Computed values

crystal & system & functional & result \\
\hline
gaseous N(OH) & name: hydroxonitrogen & ωB97X-D3(BJ) & r(N-O) 1.315 Å \\
gaseous FNO⁻ & doublet, much stretched, anion of: nitrosyl fluoride & ωB97X-D3(BJ) & r(N-O) 1.174 Å; r(N-F) 1.955 Å; angle subtended at N by F and O 107 degrees \\
transition state of the gas-phase oxygen transfer RhCl3 + N2O → RhOCl3 + N2 & singlet-state reaction & ωB97X-D3(BJ) & r(N–O) for the bond being broken 1.65 Å; N–O Mayer BO (bond being broken) 0.45; forming Rh–O bond length 1.85 Å; Mayer bond index for the forming Rh-O bond 0.93 \\
product complex of the gas-phase oxygen transfer Ir(EtCp) + N2O → IrO(EtCp) + N2 & triplet spin state & ωB97X-D3(BJ) & nitrogen–oxygen distance for the bond that the reaction cleaves 3.59 Å; Mayer bond order of the reaction's scissile N–O bond 0.02; Ir–O distance (bond formed in the reaction) 1.82 Å; bond order (Mayer) of the Ir–O bond formed on going from reactants to products 1.43 \\
reactant complex of the gas-phase oxygen transfer MoI4 + N2O → MoOI4 + N2 & triplet spin state & ωB97X-D3(BJ) & nitrogen–oxygen distance for the bond that the reaction cleaves 1.18 Å; Mayer bond order of the reaction's scissile N–O bond 1.66; Mo–O distance (bond formed in the reaction) 3.47 Å; bond order (Mayer) of the Mo–O bond formed on going from reactants to products 0.03 \\
reactant complex of the gas-phase oxygen transfer Ir(C2H4)Cp + N2O → IrO(C2H4)Cp + N2 & calculated as a singlet & ωB97X-D3(BJ) & nitrogen–oxygen distance for the bond that the reaction cleaves 1.19 Å; Mayer bond order of the reaction's scissile N–O bond 1.81; Ir–O distance (bond formed in the reaction) 4.30 Å; bond order (Mayer) of the Ir–O bond formed on going from reactants to products 0.04 \\
gaseous NO & name: nitric oxide & ωB97X-D3(BJ) & r(N-O) 1.143 Å \\
gaseous NO⁺ & singlet, cation of: nitric oxide & ωB97X-D3(BJ) & r(N-O) 1.056 Å \\